First-principles data

We ran PET-MAD-S 1.6 (machine-learned potential) on ordered Pb3SnTe1.5S2.5 (space group Cm) (remark: doubtful: the cell and its end members may not have kept one structure) and found that its Pb3SnS4–Pb3SnTe4 mixing energy (R-3m endmembers as reference) is 38.70 meV atom⁻¹.